Computed values

- Al3Sc in Pm-3m, B trapped at a vacancy of Sc, B next to 4 Al and 1 Sc: RPBE on rescaled r²SCAN geometries (remark: not checked against measurements; a site further from the vacancy may bind it more) Eb of interstitial B to the vacancy (no ZPE, Eb > 0 for attraction) -0.04 eV, zero-point-corrected vacancy binding energy E_bind of interstitial B (ZPE from r2SCAN, positive when binding is favorable) -0.02 eV